Calculated properties

Within DFT (r2SCAN), Al substituting for Ti at the Σ3 (112)[1-10] symmetric tilt grain boundary in rock-salt TiN (one solute atom per 0.88 nm²) (remark: not checked against measurements) is found to have a ΔE_seg for the lowest-energy segregation site, bulk TiN substitutional reference (negative = attractive) of -0.08 eV.